monoclinic BiO11SbTi4 (Cm, monoclinic) by AM05+U (remark: doubtful: it includes the strain energy of another functional's geometry) -> ΔE_mix vs. C2/m Bi2Ti4O11 and C2/m Sb2Ti4O11 0.145 meV/atom